{"compound": "amorphous InGaZnO4 generated with a cooling rate of 270 K/ps", "system": "O atom (bonded to 1 In and 2 Ga; 3.43 Å from the defect) at an O vacancy (charge +2; the missing O was bonded to 2 In and 1 Ga; nearest metals In at 2.6 Å, In at 2.6 Å, Zn at 2.8 Å, In at 2.9 Å and Ga at 3.1 Å)", "method": "LAK on r2SCAN geometries", "remark": "such values missed their lab check; a learned potential made the glass", "¹⁷O quadrupole coupling constant (C_Q) [MHz]": 4.35}